Formula, Space group, Case, Functional, Remark, Result
dissociation of adsorbed CH₃CH(CH₂)CH₃ into adsorbed CH₃C(CH₂)CH₃ and H on the Al/Rh-terminated RhAl(110) surface, -, -, harmonic transition-state theory on r²SCAN+rVV10//rev-vdW-DF2, the same calculation in rev-vdW-DF2 missed its lab check on barriers, "log₁₀ of the forward rate constant kf (s⁻¹) at 200 °C 9.3; log₁₀ of the forward rate constant kf (s⁻¹) at 300 °C 9.9; log₁₀ of the forward rate constant kf (s⁻¹) at 400 °C 10.3; log10 of the site-normalized backward rate constant in s⁻¹ at unit coverages, 300 °C 4.6"
"methylated amorphous SiO2 (a model of SiOCH), with 2.8 Si-CH3 and 1.4 OH per nm²", -, "bis(ethylcyclopentadienyl)ruthenium adsorbed on a full inhibitor layer of benzoic acid (bound by PhCOOH + OH* → C7H5O2* + H2O; 0.7 per nm²), 1.45 nm² cell", transition-state theory on HSE06-D3(BJ)//r²SCAN+rVV10, not checked against measurements; one patch of a glass that a learned potential made; the slab may have a lower form; with estimated vibrations, molecular desorption activation energy from the local Arrhenius slope at 250 °C 0.81 eV; log10 of the first-order rate constant for molecular desorption in s⁻¹ at 150 °C 8.6; log10 of the first-order rate constant for molecular desorption in s⁻¹ at 250 °C 10.5; log10 of the first-order rate constant for molecular desorption in s⁻¹ at 350 °C 11.7
tetragonal Cu₂ScSi₂, I4/mmm, -, r²SCAN, not checked against measurements, electron-phonon mass enhancement parameter λ 0.173; transport electron-phonon coupling constant λtr along a 0.193; λtr along the c axis 0.174; logarithmic average phonon frequency ω_log 23.3 meV
c-Si, -, "carbon–antimony complex (C(Si)–Sb(Si)), charge 0, spin 1/2, about C3v symmetry, nucleus: Sb with 3 Si at 2.57 to 2.58 Å and 1 C at 2.58 Å, part of the defect, 2.58 Å from the atom with the most spin", HSE06, -, ¹²¹Sb nuclear quadrupole coupling constant -102 MHz; nuclear quadrupole coupling asymmetry η 0.00; N↑ − N↓ in the atom's Voronoi cell 0.141 electrons; spin-up minus spin-down s occupation in the atom's PAW sphere 0.065 electrons; Np↑ − Np↓ in the atom's PAW sphere 0.032 electrons; integrated d spin density inside the atomic PAW sphere 0.006 electrons
Si₂₂C₂₂O₃₃H₆₆ model of organosilicate glass (SiCOH) with a methyl-to-silicon ratio of 1, -, "one CO molecule, at one cell's lowest site, centred 2.43 Å from the nearest atom of the undisturbed glass, closest contact O to H 2.67 Å, at rest", r²SCAN+rVV10, the glass is a bond-switching model, highest harmonic normal-mode frequency of the gas species with the glass network fixed 2190 cm⁻¹; harmonic vibrational frequency of the guest's 2nd highest mode with the glass atoms frozen 110 cm⁻¹; 3rd highest harmonic vibrational wavenumber of the guest in the rigid glass 100 cm⁻¹; 4th largest harmonic wavenumber of the guest species with the host immobilized 90 cm⁻¹; 5th largest harmonic wavenumber of the guest species with the host immobilized 70 cm⁻¹; 6th largest harmonic wavenumber of the guest species with the host immobilized 50 cm⁻¹
LaF₃(0001) slab, -, "reaction La* + 3 F* + NMe3(g) → La vacancy + LaF3(NMe3)(g) at a top La atom (originally bonded to 9 F), 1.33 nm² cell", rev-vdW-DF2//r²SCAN+rVV10, not checked against measurements, overall reaction energy per atom removed 4.25 eV
cubic NiSi₂, Fm-3m, "isolated 1.71 nm thick (110) slab, 9 atomic layers, 300 K, current along [1-10]", RPBE on rescaled r²SCAN geometries, not checked against measurements, ballistic conductance per unit width for a Fermi level shift of -0.2 eV 8.73 G₀/nm; ballistic conductance per unit width for a Fermi level shift of -0.1 eV 9.99 G₀/nm; ballistic conductance per unit width for a Fermi level shift of +0.1 eV 9.97 G₀/nm; ballistic conductance per unit width for a Fermi level shift of +0.2 eV 11.2 G₀/nm
amorphous In-Ga-Zn oxide (In:Ga:Zn = 3:2:1), -, "Zn atom (bonded to 4 O; 3.57 Å from the defect) at interstitial H (charge +1; as a hydroxyl; nearest metals In at 2.5 Å, In at 2.7 Å, In at 2.7 Å, In at 2.9 Å and Ga at 2.9 Å)", HSE06 on r²SCAN geometries, such values missed their lab check; a learned potential made the glass, ⁶⁷Zn quadrupolar coupling constant C_Q 21.5 MHz
Ti_1 on clean AlN(10-10), -, -, transition-state theory on PBEsol with r²SCAN+rVV10's prefactor, "the same calculation in r2SCAN+rVV10 missed its lab check on barriers; the adatom is metastable, as it's lower once it enters or rearranges the surface; assumes that the spin changes freely along the path", hopping rate per path in the second easiest direction at 25 °C 1.3e-35 s⁻¹; hopping rate per path in the second easiest direction at 100 °C 6.2e-26 s⁻¹; hopping rate per path in the second easiest direction at 250 °C 6.8e-15 s⁻¹; hopping rate per path in the second easiest direction at 400 °C 9.1e-09 s⁻¹
Si₄O₅N₂/Si(001), -, "Si dangling bond (backed by three Si, a model of the Pb1 centre) with added SH near the interface, 1.1 Å into the Si from interface 2", HSE06, one site in one model; the passivant also bonds to other atoms, total spin moment in charge state +2 0.00 μ_B
cubic Y2O3, Ia-3, "Cl on O's site, charge +1, atom: Y with 5 O at 2.16 to 2.29 Å and 1 Cl at 2.76 Å, 2.8 Å from the defect", r²SCAN ΔSCF, "such values missed their lab check, which had only other elements", yttrium 3d core-electron binding energy minus its value at the same site in the defect-free lattice 0.56 eV; Y 3d XPS chemical shift vs. the mean of all yttrium sites in the defect-free crystal 0.53 eV; initial-state contribution to the Y 3d core-level shift relative to the same site in the perfect crystal 0.59 eV; core-hole screening component of the yttrium 3d XPS chemical shift vs. the same crystallographic site in the defect-free crystal -0.03 eV
the gas-phase dissociation WH2F⁺ → WHF⁺ + H, -, -, ωB97M-V//ωB97X-D3(BJ), not checked against measurements, dissociation energy at 0 K 2.83 eV
bcc-Mo(110)/hcp-Ru(0001)/bcc-Mo(110) trilayer with 2 atomic layers of Ru, -, "listed from the bottom up, matched at 14:15:14 surface cells, strained by up to 1.8%, each crystal's close-packed rows turned from the last one's by 11° then 11°", RPBE, the same calculation in r2SCAN missed its lab check; an idealized interface; a layer is distorted or partly rebuilt, work of adhesion Wad at the Ru/upper Mo interface 4.63 J/m²
GaF₃(01-12) (5-fold-coordinated site), -, "reaction Ga(acac)* + F* + Sn(acac)2(g) → Ga(acac)2* + SnF(acac)(g) at a top Ga atom (originally bonded to 5 F), 2.01 nm² cell", r²SCAN+rVV10, not checked against measurements; a state may be metastable, reaction energy of the ligand's uptake -0.14 eV
CaBe2Ge2-type Ir₂LaSi₂, -, r2SCAN structure, HSE06 + Boltzmann transport with a constant mean free path, the same calculation in r2SCAN missed its lab check; so anisotropic that a polycrystal's value can lie far from the mean, "295 K Hall concentration (unsigned, from the mean Hall coefficient) 2.41 ×10²² cm⁻³; ratio of Hall mobility to mean free path (in nm) at 295 K 1.70 cm²/Vs"
amorphous indium gallium zinc oxide with an atomic ratio of In:Ga:Zn = 2:1:1, -, "In atom (with a share of the trapped electrons; neighbours O at 2.04, 2.15, 2.28 and 2.29 Å; nearest metal In at 2.78 Å; 2.05 Å from the defect) at an O vacancy holding one H (charge -1; as H on metal; the missing O was bonded to 3 In and 1 Zn; nearest metals In at 2.0 Å, In at 2.1 Å, Zn at 2.3 Å, In at 2.5 Å and Zn at 3.3 Å)", LAK on r²SCAN geometries, "such values missed their lab check, which had only other elements; a learned potential made the glass; it may ionize in a larger cell; metals trap two of the electrons, and in HSE06 such forms are almost never as stable as charge +1; includes a lasting rearrangement of the glass; the sign means little, as η is near 1", ¹¹⁵In quadrupolar coupling constant C_Q -304 MHz; asymmetry parameter of the nuclear quadrupole interaction 0.97
"V_O defect in amorphous In-Zn oxide, In/Zn = 2/1", -, 168-atom sample no. 3, r²SCAN + transition-state theory, a learned potential made the glass; not checked against measurements; corrected for the glass's own relaxation; a lower path may be missing, "effective activation energy of defect diffusion, charge state +2, 100 to 400 °C 1.12 eV; log10 of the diffusion prefactor in cm²/s (charge +2, 100 to 400 °C) -0.7"
amorphous indium gallium zinc oxide with an atomic ratio of In:Ga:Zn = 3:1:2, -, "96 O atoms, defect-free, quenched sample 7", r²SCAN, not checked against measurements; a learned potential made the glass, σ of the initial-state O 1s CLS over atoms 0.31 eV; most negative deviation of the initial-state oxygen 1s binding energy from its mean -0.73 eV; max. initial-state O 1s BE shift (vs. the mean of these O atoms) 0.93 eV
zinc-blende GaP, F-43m, interstitial titanium (Tiᵢ), DD-RSH-CAM, a lower state may be missing; this method missed its lab check on levels, luminescence band width at 300 K for capture of an electron by the defect with charge +2 0.21 eV
the reaction CHCHCCHCH* → CHCHC* + C2H2* on Ni-terminated δ-Ni2Si(100) (axes b < a < c), -, -, optB88-vdW//rev-vdW-DF2, the same calculation in rev-vdW-DF2 missed its lab check, activation energy (Ea) relative to the adsorbed reactant state 1.46 eV
gas-phase dissociation SiMe2Ph⁺ → SiMePh + CH3⁺, -, -, ωB97M-V//ωB97X-D3(BJ), not checked against measurements, dissociation energy at 0 K 6.52 eV
clean NiAl(110) slab, -, "F atom (bonded to Al of the surface) of adsorbed atomic F, coverage 1.08 per nm²", r²SCAN ΔSCF on r²SCAN+rVV10 geometries, "its lab check passed, but had no case like this", BE(F 1s) relative to the Fermi edge with single-line experimental calibration 683.21 eV
rock salt-type Al₀.₆₇Sc₀.₃₃N:Gd (8.33% of cations), -, "stress-free, one quasi-random Al28Sc16Gd4N48 cell", r²SCAN+rVV10, -, ECN(Al) 5.6; mean interatomic distance from Al to its bonded neighbors 2.081 angstrom; ECN(Sc) 5.7; mean interatomic distance from Sc to its bonded neighbors 2.185 angstrom; ECN(Gd) 5.9; mean interatomic distance from Gd to its bonded neighbors 2.300 angstrom
zircon-type HfSiO₄, -, "titanium replacing hafnium (Ti(Hf)), in its lowest form at each charge", r²SCAN, the supercell may bias an open shell's anisotropy; not checked against measurements, "dE_f/dε_∥ ((001) biaxial strain, tension positive, charge state -1, EF = E_VBM) 10 meV/%; strain derivative of the defect formation energy under uniaxial tension along [100], charge state -1, Fermi level at the VBM 5 meV/%"